RuO2 (P42/mnm), (100) surface, 8.9 Å film by GGA-PBE (remark: doubtful: it includes the strain energy of another functional's geometry) => surface energy γ 1.4 J/m2
ordered PbSe0.625S0.375, isolated sheet by GGA-PBE (remark: doubtful) => electron affinity χ 4.6 eV
Ge2BiSb3Te8 (#8), isolated sheet, 1 layer by rev-vdW-DF2 => E_f -0.1 eV per atom
Sr3P4 (#43), (010) surface plane, 8.6 Å film by r2SCAN meta-GGA => mean nearest-neighbour (NN) spacing 2.580 Å, extent of the slab's atomic coordinates along the surface normal 7.074 Å, shortest interatomic distance 2.218 Å